{"compound": "Nd2NI3", "space_group": "C2/m, No. 12", "method": "vdW-DF-cx", "mean atomic volume [Å3/atom]": 31.9}
{"compound": "Ni3B", "space_group": "Pnma", "system": "(210) surface, no spin", "method": "r2SCAN+rVV10", "surface energy per unit area [J/m2]": 3.18}
{"compound": "Sc2SeSCl2", "space_group": "P2/c", "method": "r2SCAN+D4", "E_form [eV/atom]": -2.27}
{"compound": "BaK2OTe", "space_group": "Imma, No. 74", "method": "HSE06+D3", "net magnetic moment μ [μ_B/atom]": 0.00}
{"compound": "RhPtNi2O8", "space_group": "P2/m, No. 10", "method": "DFT (r2SCAN)", "net magnetic moment μ [μ_B/atom]": 0.06}
{"compound": "HfB2O5", "space_group": "Pbcn, No. 60", "method": "hybrid DFT (HSE06)", "calculated min. direct gap [eV]": 6.91}
{"compound": "Cu16Mg6Si7", "space_group": "Fm-3m, No. 225", "method": "DFT (r2SCAN)", "remark": "−0.60 eV on another face", "adsorption energy E_ads of H at the r2SCAN level [eV]": -0.36}
{"compound": "NiMgO3", "space_group": "R3c, No. 161", "method": "r2SCAN+U", "mass per unit volume [g/cm³]": 4.77, "E_compound − E_competing phases [meV/atom]": 178}
{"compound": "Mg2Tb", "space_group": "P63/mmc, No. 194", "method": "DFT (r2SCAN)", "mass per unit volume [g/cm³]": 4.42, "E_compound − E_competing phases [meV/atom]": 5, "total DOS at the Fermi energy [per eV per atom]": 0.97}
{"compound": "LiLa2FeO6", "space_group": "R-3", "method": "r2SCAN+U", "energy gain of the FM state over the most stable alternative spin configuration [meV per magnetic atom]": -12}
{"compound": "CsGaS2-mC64", "space_group": "C2/c", "method": "hybrid DFT (HSE06)", "calculated VBM–CBM gap [eV]": 3.75}
{"compound": "Hf12O23", "space_group": "Cm, No. 8", "method": "DFT (r2SCAN)", "E_form [eV/atom]": -3.68}